Computed values

r²SCAN+rVV10 gives HNMe2 adsorbed on bare TiN(100) (coverage 0.86 per nm², intact) a closest bonding distance of adsorbate N to surface Ti of 2.34 Å and a largest C-N bond length change upon adsorption of 0.016 Å.
r²SCAN+rVV10 predicts that Pca2₁ ZrO2 with 6.25% Si on the cation sites ((001) film, -2% biaxial strain, Zr30Si2O64 SQS cell, homogeneous polarization switching via Pbcm with O crossing the cation planes) (remark: not checked against measurements) has an activation barrier for ferroelectric switching of 138.4 meV per formula unit, an energy offset of the reversed-polarization state from the starting state, without dopant migration of -4.3 meV per formula unit and a Psp (half the switching charge along c) of 77.6 μC cm⁻².
LAK gives Ni3Li5N3 (P-62m) (remark: not checked against measurements) an areal ballistic conductance for transport normal to the (0001) plane of 1.28 ×10¹⁵ S/m², an areal ballistic conductance for transport normal to the (10-10) plane of 0.111 ×10¹⁵ S/m², an areal ballistic conductance for transport normal to the (11-20) plane of 0.116 ×10¹⁵ S/m², an areal ballistic conductance for transport normal to the (10-11) plane of 1.09 ×10¹⁵ S/m² and a mean ballistic G/A, averaged over all planes of 0.651 ×10¹⁵ S/m².
HSE06 gives the O_{i}–F_{C} complex in 4H-silicon carbide (4H polytype, charge 0, spin 1/2, on the quasi-cubic site of C, about Cs symmetry, nucleus: O with 2 Si at 1.64 to 1.65 Å, part of the defect, 2.79 Å from the atom with the most spin) (remark: probably depends on the cell's size) an isotropic ¹⁷O HFCC of -49.3 MHz, an anisotropic part b of the ¹⁷O hyperfine interaction (A∥ = a_iso + 2b) of -1.54 MHz, a ¹⁷O CQ of -6.05 MHz, a quadrupolar asymmetry parameter ηQ of 0.03, a local spin population from Voronoi analysis of 0.021 electrons and a PAW-sphere s spin population of the atom of 0.005 electrons.
transition-state theory on optB88-vdW//r²SCAN+rVV10 gives the reaction O-[C3H9Si]* + MoO2Cl2 → O-MoOCl2(O[C3H9Si])* at a full inhibitor layer of (dimethylamino)trimethylsilane (bound by SiMe3(NMe2) + H* → SiC3H9* + C2H7N; 2.0 per nm²) on β-phase Si3N4(0001) covered by 6.0 OH and 6.0 NH per nm² (1.50 nm² supercell, gas pressure 10 Pa) (remark: not checked against measurements; the slab has a lower form; with estimated vibrations) a log10 of the forward rate constant from the adsorbed state (s⁻¹) at 400 °C of -4.6.
r2SCAN predicts that an O atom (bonded to 2 Ga and 2 Zn at 1.85 to 2.13 Å) in low-density a-InGaZnO4 (ρ = 5.24 g/cm³) (defect-free quenched configuration #4) (remark: such values missed their lab check; a learned potential made the glass) has a ¹⁷O quadrupole coupling C_Q (eQV_zz/h) of 3.22 MHz and a ηQ of 0.26.
r²SCAN with HSE06 band edges + a polaron self-interaction correction gives P_{i} in rutile titanium dioxide (P42/mnm) (remark: a lower state may be missing; an unsure finite-size correction) a zero-phonon energy for hole capture at a centre of charge +4 of 3.18 eV, a lattice relaxation energy for hole capture by the +4 charge state of 0.71 eV, an average phonon energy ⟨ħω⟩ for hole trapping at a defect of charge +4 of 83 meV, a HR factor S, lower limit (h⁺ capture, charge state +4) of 8.6, a classical nonradiative hole-trapping barrier (defect charge +4 before capture) of 2.16 eV and a PL FWHM (300 K, hole capture, initial charge +4) of 0.59 eV.
ωB97M-V//r²SCAN+rVV10 gives the reaction O-H* + SiPh(OMe)3 → O-SiPh(OMe)2* + MeOH (SiPh(OMe)3 = trimethoxy(phenyl)silane) on non-crystalline SiO2 with 4.1 surface OH groups per square nanometer (simulation cell cross-section 1.45 nm²) (remark: not checked against measurements; one patch of a glass that a learned potential made; the slab has a lower form) an adsorbed-product state energy with respect to the isolated reactants of -1.53 eV, an overall energy change of reaction from isolated reactants to isolated products of -1.04 eV and a desorption energy of the gaseous by-product of 0.49 eV.
HSE06 on r²SCAN geometries gives an O atom (bonded to 3 In; 3.18 Å from the defect) at an O vacancy holding one H (charge +1; as H on metal; the missing O was bonded to 4 In; nearest metals In at 1.9 Å, In at 2.2 Å, In at 2.3 Å, In at 2.5 Å and In at 3.7 Å) in amorphous In2O3 (a-In2O3) (remark: such values missed their lab check; a learned potential made the glass) a ¹⁷O quadrupole coupling C_Q (eQV_zz/h) of 5.31 MHz.
HISS predicts that near-interface regular Al–O bond, a-Al2O3 on a-InGaZnO4 (0.1 Å into the amorphous InGaZnO4 from interface 1, total charge 0, reaction: Al-O + H2 → Al-H + H-O) (remark: one path at one site in one model; the bonds that change differ from those named; not checked against measurements) has a ΔEIS vs. neutral site + H2(g) of 0.54 eV and a FS energy referenced to the separated reactants, neutral site and gas-phase H2 of 2.26 eV.
PBEsol gives the band of the Ga-O stretch of OH2 bonded to Ga (mixed with the torsion of OH bonded to Ga; 3 modes per cell) on GaN(0001) surface with 75% of the surface Ga sites terminated by OH and 25% by H2O (supercell cross-section 1.0 nm²) (remark: the slab has an unscreened polarization field) an intensity-weighted ⟨ν̃_harm⟩ of 490 cm-1.
PBE0-D3(BJ)//ωB97X-D3(BJ) gives the gas-phase ion-pair formation e⁻ + SiCpMe2 → SiCpMe⁺ + CH3⁻ + e⁻ (remark: not checked against measurements) a 0 K thermochemical limit for the reaction of 9.22 eV.
r²SCAN+rVV10 gives a shorted MIM structure with iridium-terminated IrAl(001) plates and a (001)-oriented P4mm BaTiO3 insulator (thickness 17 cation planes, terminated by TiO2, IrAl in the CsCl structure strained to match the ferroelectric, abrupt junctions, single-domain state, plane 1 at the interface that P points away from) (remark: not checked against measurements; the electrode is strained by up to 6.2%) a layer-projected DOS at the Fermi energy, cation layer 13 of 0.13 per eV per cation, a layer-projected DOS at the Fermi energy, cation layer 14 of 0.0027 per eV per cation, a layer-projected DOS at the Fermi energy, cation layer 15 of 0.26 per eV per cation, a layer-projected DOS at the Fermi energy, cation layer 16 of 0.0072 per eV per cation and a layer-projected DOS at the Fermi energy, cation layer 17 of 0.47 per eV per cation.
r²SCAN+rVV10 predicts that a vacuum-separated HfO2 (100) slab containing 8 cation planes and constructed from the tetragonal structure (space group P42/nmc) (planes indexed using lattice constants 3.6, 3.6, 5.2 Å, after adsorption of 3 HCl on each face of the 37 Å² cell) (remark: not checked against measurements; some molecules are loosely bound and turn easily; sensitive to the arrangement of H; the k-mesh can miss a band edge) has an EA (bulk band edge, mean of both faces) of 3.26 eV.
rev-vdW-DF2 predicts that an ordered monolayer of the thiol C11H22S (R-SH → RS* + H*, R = undec-10-enyl, H* on a surface anion) on pristine m-WO3(001) (Γ = 3.69 molecules nm⁻², 2/cell) (remark: this kind of calculation missed its lab check; such tilts were far too large; protons moved, so the layer isn't quite the equation's product) has an average tilt of the tails away from the perpendicular to the surface of 48.5 °.
r2SCAN gives V_O near the a-Al2O3/a-InGaZn4O7 interface (at a depth of 0.7 Å in amorphous Al2O3 from interface 1) (remark: one site in one model; one charge is only metastable; includes a wider rearrangement of the stack; a lower structure may be missing; the same calculation in HSE06 missed its lab check) a trap energy ET − EV for the +2/+1 transition, with respect to the a-InGaZn4O7 valence band of 2.95 eV and a trap energy ET − EV for the +2/0 transition, with respect to the a-InGaZn4O7 valence band of 2.26 eV.